Simulation summary

formula  system  theory  remark  core-level In 3d binding-energy shift (relative to its element's mean in the defect-free film) [eV]
non-crystalline In-Ga oxide of metal composition In:Ga = 3:1  In atom (with a share of the trapped electrons; neighbours O at 2.13, 2.20, 2.22 and 2.37 Å; nearest metal In at 2.88 Å; 4.44 Å from the defect) at interstitial H (charge -1; as a hydroxyl; nearest metals In at 2.5 Å, Ga at 2.7 Å, In at 2.8 Å, In at 2.8 Å and In at 3.1 Å)  LAK ΔSCF on r2SCAN geometries  not checked against measurements; a learned potential made the glass; metals trap two of the electrons, and in HSE06 such forms are almost never as stable as charge +1; without the cell's charged background, about 0.2 eV higher per unit of positive charge  -0.61